Simulation summary

Cl substituting for Si at the coincidence interface of B20 CoSi(001) with two sheets of graphene (lowest-energy site, 1 solute per 0.77 nm², 4:15 surface-cell match, 15° rotation, graphene strained 0.8% and -3%) was studied in r²SCAN+rVV10 (remark: an idealized interface, with no sites tried inside the graphene; r2SCAN probably overstates its magnetism; may not be fully relaxed; the host has moments that may be an artifact; the interface was relaxed in a higher electronic state), where its shortest Cl-Co distance from the solute equals 2.15 angstrom, its shortest Cl-C distance from the solute equals 2.74 angstrom, its Bader charge of solute Cl equals -0.56 e, its Hirshfeld magnetic moment of the chlorine solute equals 0.02 μ_B and its V_Voronoi of the Cl solute equals 18.2 Å3.